Computed values

TiSiO4 (F-43m), started as I-4; SevenNet-0 (machine-learned potential); relative energy E_rel (reference: F-43m structure): 0.00 meV atom⁻¹